Computed values

Task: estimate the BLYP+D3(BJ) result for a thin film exposing the (110) face of AlAs (about 10 Å thick, with nitrogen in place of the outermost arsenic).
Answer: E$_{vac}$ − E$_F$ 4.34 eV

Q: What does r2SCAN+SOC give for WP2 (Cmc21)?
A: The DOS near E$_F$ (about ±0.4 eV) is 0.163 states/eV per atom.

Q: What does MACE-MPA-0 (machine-learned potential) give for HfZr$_2$TiO$_8$ (Cmm2, #35)?
A: The cell volume per atom is 12.5 Å³ per atom.

Q: What does PET-MAD-S 1.6 (machine-learned potential) give for a neutral Fe vacancy in TiFe (Pm-3m) (32-atom cell, Ti-rich)?
A: The formation energy E$_f$ is 0.76 eV.

Task: estimate the optB88-vdW result for Cd$_3$Sb$_2$P$_4$ (P$\bar{4}$3m, #215).
Answer: cell volume per atom 27.6 Å³ per atom

Task: estimate the HSEsol result for Tl$_2$Ga$_2$Se$_2$TeS (Fmm2, #42).
Answer: calculated E$_g$ 0.68 eV

Task: estimate the LDA result for a neutral $\mathrm{Sb_{As}}$ center (site 2 of 4) in In$_4$As$_3$Sb (Cm, #8) (relative to the pure elements, supercell of 32 atoms) (remark: doubtful: it includes the strain energy of another functional's geometry).
Answer: formation energy E$_f$ 0.18 eV

Q: What does HSE06 give for Sb3GaSe2S2Te2 (Cm)?
A: The calculated E$_g$ is 0.81 eV.